First-principles data

Q: What does r2SCAN+rVV10 give for the reaction SbH3(g) → SbH2* + H* (dissociative adsorption) at neighbouring atoms of two dimers in one row (bare Si and bare Si) on bare Si(001)-2×1 surface (2.36 nm² cell) (remark: a state with two lone dangling bonds may have a lower, spin-polarized form)?
A: The ZPE correction to the reaction energy, separated reactants → product is 0.08 eV.

Task: estimate the r2SCAN+rVV10 result for the ligand transfer Cl* + Sn(acac)2 → acac* + SnCl(acac), which hands acac to a top Hf atom (originally bonded to 4 O and 3 Cl) on chlorinated monoclinic HfO2(-111), with 9.2 Cl per nm² (1.31 nm² cell) (remark: a far lower form of the product probably exists; includes the strain of a crowded layer).
Answer: change in zero-point energy from the separated reactants to the separated products -0.01 eV

Q: What does r2SCAN+rVV10 give for the reaction SiH2Cl* + H* → SiH2* + HCl(g) (elimination from an adsorbed fragment; the group's Cl leaves with the other site's H) at two bonded surface atoms (Ge-SiH2Cl and Ge-H) on otherwise H-covered Ge(110) (1.36 nm² cell) (remark: other bonds change too)?
A: The ZPE correction to the reaction energy, with separated products as the final state is -0.06 eV.

Task: estimate the r2SCAN+rVV10 result for the reaction SiH2Cl* → SiH2* + Cl* (decomposition of an adsorbed fragment; the group's Cl moves to a surface Si atom that is three or more bonds from its site, and its Si atom bonds to a surface Si atom that is two bonds from its site) at the two atoms of one dimer (Si-SiH2Cl and Ge-Cl) on Si(001) 2×1 surface without co-adsorbates (2.36 nm² cell) (remark: a state with two lone dangling bonds may have a lower, spin-polarized form).
Answer: ΔE_ZPE of the reaction 0.00 eV

Task: estimate the r2SCAN+rVV10 result for the reaction Si-O + HF → Si-F + H-O of one molecule with one Si-O bond in a-Hf2Si2O5N2 (at one 1.62 Å bond picked for a low transition state, with the attacked Si bonded to 3 O and 1 N, and the leaving O to 2 Si at an angle of 132° to the bond) (remark: a learned potential made the glass; other bonds change too; the molecule splits at another bond first; the attacked bond doesn't fully break).
Answer: zero-point vibrational energy correction to the reaction energy (isolated molecule and bare glass as reactants) 0.10 eV

Task: estimate the r2SCAN+rVV10 result for the etch step (*N)2SiF2 + MeOH(g) → (*N)SiF2(OCH3) + *NH (MeOH breaking the Si-N back bond; once the site has reacted with 1 HF; the site also has a dative bond to *NH2) on β-Si3N4(0001) with NH2 and NH coverages of 6.0 and 6.0 nm⁻² (1.50 nm² cell) (remark: other bonds change too).
Answer: zero-point energy correction to the reaction energy relative to the separated reactants 0.04 eV

Task: estimate the r2SCAN+rVV10 result for the etch step *Mo + *F → MoF(g) (the Mo is an adatom, and takes F from the terrace) on Mo(110) with 0.9 F per nm² on its terrace (1.12 nm² cell) (remark: the open-shell product is less sure).
Answer: ZPE correction to ΔE_r to the separated products -0.04 eV

Q: What does r2SCAN+rVV10 give for the etch step (*O)2Si(CH3)2 + HF(g) → (*O)2SiF(CH3) + CH4(g) (HF replacing CH3) on amorphous SiO2 slab with 4.1 Si-bound CH3 groups per nm² of surface (at the Si that starts bonded to O at 1.64, O at 1.65, C at 1.84 and C at 1.85 Å, whose 1.84 Å bond breaks, 1.45 nm² cell) (remark: may include the release of crowding strain; one patch of a glass that a learned potential made; one site of one small amorphous model)?
A: The change in zero-point energy from isolated reactants to isolated products is 0.01 eV.